DFT results

Ruddlesden-Popper SrLa2Al2O7 (space group No. 139), antisite aluminum on the lanthanum sublattice (AlLa), at the allowed chemical potentials that minimize its formation energy
functional: r2SCAN with HSE06 band edges
formation energy (charge +1, Fermi level at VBM): 1.78 eV
formation energy (charge 0, Fermi level at VBM): 2.68 eV
formation energy (charge -1, Fermi level at VBM): 7.23 eV
formation energy (charge -2, Fermi level at VBM): 12.22 eV

w-AlN, silicon–vacancy complex (SiAl–VN)
functional: HSE
metastable triple donor level (3+/2+) above E_v: 0.47 eV
metastable triple donor level (3+/2+) below E_c: 5.13 eV
metastable double acceptor level (-/2-) above E_v: 5.20 eV
metastable double acceptor level (-/2-) below E_c: 0.40 eV
metastable triple acceptor level (2-/3-) above E_v: 5.15 eV
metastable triple acceptor level (2-/3-) below E_c: 0.44 eV